First-principles data

Crystal  Space group  Case  expt.  Method  Remark  Surface energy [J/m2]
ramsdellite MnO₂  -  (001) surface, 7.0 Å film  -  GGA-PBEsol  not the ground state  0.7
Pt₃S₂Se₄  #12  (010) surface, 7.4 Å film  -  GGA-PBE  doubtful: it includes the strain energy of another functional's geometry  1.0
Ag₂CuSn  #59  (100) surface, 9.4 Å film  -  GGA-PBEsol  doubtful: it includes the strain energy of another functional's geometry  0.9
MoRu  #187  (11-20) surface, 5.5 Å film  -  GGA-PBE  doubtful: it includes the strain energy of another functional's geometry  2.7
alpha-quartz SiO2  P3221  (0001) surface, 9.2 Å film  SiO2 (quartz, P3121): mean surface energy 0.78 J/m² (powder)  GGA-PBE  -  2.2
Ga3P2As  I-4m2  (100) surface, 5.8 Å film  -  MS2  doubtful: it includes the strain energy of another functional's geometry  0.9
Co₂PtAl  #47  (110) surface, 8.5 Å film  -  GGA-PBEsol  -  1.8
RuCoNiAl₆  #156  (11-20) surface, 8.1 Å film  -  PET-OMat-S (machine-learned potential)  -  1.4